Calculated properties

| Compound | Case | Method | Mean bond length from Cu to F [Å] | Mean bond length from Cu to water [Å] | Number of hydrogen bonds donated to the outer waters | Number of hydrogen bonds accepted from the outer waters |
|---|---|---|---|---|---|---|
| [CuF3(H2O)3] (solvent: water) | octahedral, triplet | B3LYP-D4/C-PCM with 12 explicit outer waters | 1.907 | 2.027 | 5 | 4 |